adsorbed Ta atom on the Al-terminated Al$_3$Ta(110) surface precovered with 8.6 F atoms/nm², surface cell area 1.4 nm²
functional: optB88-vdW//rev-vdW-DF2
remark: the same calculation in rev-vdW-DF2 missed its lab check on clean surfaces; the surface itself rearranges
ΔE$_f$ (reference: Ta(s)): 1.55 eV
change in adsorbate binding energy from the clean surface (positive = weakened, negative = strengthened): -0.59 eV

the reaction Rh(CH2CHCHCH2)(Cp)* → Rh(CH2CHCCH2)(Cp)* + H* on Rh(111) precovered with 7.6 CO per nm², 1.57 nm² cell
functional: optB88-vdW//rev-vdW-DF2
remark: the same calculation in rev-vdW-DF2 missed its lab check on clean surfaces' barriers
saddle-point energy with respect to the gaseous reactant: -1.11 eV
TS energy shift, covered minus clean surface, gas-referenced: 0.93 eV